We ran rVV10 on the point defect Cl<sub>Se</sub> (site 5 of 7) in Hf<sub>2</sub>Se<sub>7</sub>Ta<sub>2</sub>Te [Pm] (1 in 14) and found that its substitution energy is -0.73 eV.

We ran HSE06 on Ru8GeSi7 [P4/mmm] and found that its energy of formation is -0.77 eV/atom.

We ran r2SCAN on the point defect V<sub>B</sub><sup>0</sup> (next to 6 Ir) in B<sub>4</sub>Ir<sub>3</sub>Pu<sub>2</sub>Rh<sub>3</sub> [P6/mmm] (24-atom cell) and found that its density of states within about 0.4 eV of the Fermi level is 0.628 states/eV per atom, its spin polarisation near the Fermi level is 61.40 %, its net spin moment of the cell is 21.24 μB and its largest spin moment on one atom is 5.366 μB.

We ran r2SCAN on Co<sub>2</sub>Si<sub>3</sub>W [P-4m2] and found that its calculated widest gap near the Fermi level is 0.261 eV and its calculated gap between filled and empty levels is 0.261 eV.